Computed values

Formula; Case; Method; Remark; 0 K thermochemical threshold energy [eV]
gas-phase dissociative ionization e⁻ + Se(NH2)(NEt2) → Se(NEt2) + NH2⁺ + 2 e⁻; -; r2SCAN-D4//ωB97X-D3(BJ); not checked against measurements; 13.06
gas-phase ion-pair formation e⁻ + GaMe2(NC4H8) → GaMe(NC4H8)⁺ + CH3⁻ + e⁻; ligand: pyrrolidino; CCSD(T)//ωB97X-D3(BJ); not checked against measurements; 9.26